{"formula": "monoclinic Ba3PtGe3", "sg": "C2/m", "xc": "DFT (r2SCAN)", "density of electronic states at ε_F [per eV per atom]": 0.35}
{"formula": "hexagonal Co2TaGa", "sg": "P63/mmc", "xc": "DFT (r2SCAN)", "Drude plasma frequency [eV]": 1.77, "rms Fermi velocity ⟨v_F²⟩^(1/2) [×10⁵ m/s]": 2.41, "ρλ [×10⁻¹⁶ Ω m²]": 42.8, "plasma frequency along the direction where it is lowest [eV]": 1.70, "ω_p,max [eV]": 1.80, "ρ × λ (best axis) [×10⁻¹⁶ Ω m²]": 41.4}
{"formula": "Zn3GaB6PO12", "sg": "R3m", "xc": "DFT (r2SCAN)", "bulk modulus divided by modulus of rigidity": 2.01, "P-wave velocity V_P [km s⁻¹]": 8.90, "sound velocity v_T (shear mode) [km s⁻¹]": 4.87, "average sound velocity [km s⁻¹]": 5.43, "T_Debye [K]": 760, "minimum lattice thermal conductivity [W m-1 K-1]": 2.3}
{"formula": "Ni5O8", "sg": "R-3m", "xc": "DFT (r2SCAN)", "T_Curie [K]": 386, "T_MF [K]": 534, "Θ_CW [K]": -550, "magnon bandwidth W [meV]": 166}